TM predicts that Bi2AlSr (space group P4/mmm) has a density of electronic states g(E) within roughly 0.2 eV on either side of the Fermi level of 0.412 states/eV per atom and a mean Fermi speed of 8.354 10⁵ m/s. MACE-MPA-0 (machine-learned potential) predicts that Pd7Rh (space group Fm-3m) has a volume per atom of 15.3 Å³ per atom. revTPSS predicts that NbHfSr2Se6 (space group P4/mmm) has a density of electronic states g(E) within roughly 0.2 eV on either side of the Fermi level of 0.317 states/eV per atom. r²SCAN+D3(BJ)-ATM+SOC gives TaPt2Se3Te3 (space group Cm) (remark: doubtful: it includes the strain energy of another functional's geometry) an E_f of -0.40 eV/atom.